Calculated properties

Within G0W0@ωB97X-D3(BJ)//ωB97X-D3(BJ), gaseous ZnMe(NEt2) (name: (diethylamido)(methyl)zinc) (remark: not checked against measurements) is found to have a vertical ionization energy from occupied level 14 (counted from the HOMO, degenerate levels as one) of 19.2 eV, a vertical ionization energy from occupied level 15 (counted from the HOMO, degenerate levels as one) of 20.1 eV, a vertical ionization energy from occupied level 16 (counted from the HOMO, degenerate levels as one) of 21.7 eV, a vertical ionization energy from occupied level 17 (counted from the HOMO, degenerate levels as one) of 22.8 eV, a vertical ionization energy from occupied level 18 (counted from the HOMO, degenerate levels as one) of 24.4 eV and a vertical ionization energy from occupied level 19 (counted from the HOMO, degenerate levels as one) of 27.0 eV.
Within G0W0@ωB97X-D3(BJ)//ωB97X-D3(BJ), gaseous SnCl3(OSiMe3) (name: trichloro(trimethylsiloxo)tin) (remark: not checked against measurements) is found to have a vertical ionization energy from occupied level 14 (counted from the HOMO, degenerate levels as one) of 23.2 eV, a vertical ionization energy from occupied level 15 (counted from the HOMO, degenerate levels as one) of 25.2 eV, a vertical ionization energy from occupied level 16 (counted from the HOMO, degenerate levels as one) of 25.9 eV and a vertical ionization energy from occupied level 17 (counted from the HOMO, degenerate levels as one) of 30.0 eV.
gaseous ZnMe(NiPr2) (name: (diisopropylamido)(methyl)zinc) was studied in G0W0@ωB97X-D3(BJ)//ωB97X-D3(BJ) (remark: not checked against measurements), where its vertical ionization energy from occupied level 14 (counted from the HOMO, degenerate levels as one) equals 15.5 eV, its vertical ionization energy from occupied level 15 (counted from the HOMO, degenerate levels as one) equals 15.9 eV, its vertical ionization energy from occupied level 16 (counted from the HOMO, degenerate levels as one) equals 16.4 eV, its vertical ionization energy from occupied level 17 (counted from the HOMO, degenerate levels as one) equals 16.4 eV, its vertical ionization energy from occupied level 18 (counted from the HOMO, degenerate levels as one) equals 16.7 eV and its vertical ionization energy from occupied level 19 (counted from the HOMO, degenerate levels as one) equals 18.3 eV.